First-principles data

r²SCAN + spin-orbit coupling gives Pt2TeSe3 [#12] a r2SCAN gap with SOC of 0.08 eV. r²SCAN+rVV10 gives AcRbSiS4 [#11] an electric field gradient V_zz at Rb of -2.25 ×10²¹ V/m², an EFG asymmetry (Rb) of 0.99, a magnitude of e²qQ/h at the Rb site of 7.26 MHz, a highest nuclear quadrupole resonance frequency of rubidium of 4.19 MHz, an electric field gradient V_zz at Ac of -17.4 ×10²¹ V/m² and an EFG asymmetry (Ac) of 0.82.